| Formula | Case | Functional | Remark | Relative energy with respect to AbA BaB stacking [meV per unit cell] | van der Waals gap (distance between facing atomic planes) [Å] |
|---|---|---|---|---|---|
| bilayer of H-WSeTe (Se-W-Te from the bottom) on H-WSeTe (Te-W-Se from the bottom) in AbA AcA stacking | stacking listed bottom to top, anions in uppercase | r²SCAN+rVV10 | not checked against measurements | 79.16 | 3.825 |